{"compound": "Mg2InSbN4", "space_group": "Pmn2_1", "method": "r2SCAN + SOC", "undoped conductivity over relaxation time (a, 900 K) [×10¹⁸ per Ω m s]": 0.00076, "undoped conductivity over relaxation time (b, 900 K) [×10¹⁸ per Ω m s]": 0.00064, "undoped conductivity over relaxation time (c, 900 K) [×10¹⁸ per Ω m s]": 0.00071}